r2SCAN meta-GGA predicts that Hf3SnC2 (P63/mmc) has a cell volume per atom of 16 A^3/atom.

r2SCAN meta-GGA predicts that hexagonal TiCoSi (P-62m) has a cell volume per atom of 13 A^3/atom.

r2SCAN meta-GGA gives monoclinic MgZr₁₅Si₁₆ (Cm) a cell volume per atom of 18 A^3/atom.

r2SCAN meta-GGA gives rhombohedral Bi₆MoO₁₂ (R-3) a cell volume per atom of 15 A^3/atom.

r2SCAN meta-GGA gives tetragonal Ba₃SnO₅ (P4/ncc) a cell volume per atom of 19 A^3/atom.

r2SCAN meta-GGA predicts that orthorhombic Mn₂Co₃Si (Cmmm) has a cell volume per atom of 11 A^3/atom.

r2SCAN meta-GGA gives orthorhombic HfCoGe₂ (Pbam) a cell volume per atom of 15 A^3/atom.

r2SCAN meta-GGA gives triclinic RhSn₈Ge₁₅O₄₈ (P1) a cell volume per atom of 13 A^3/atom.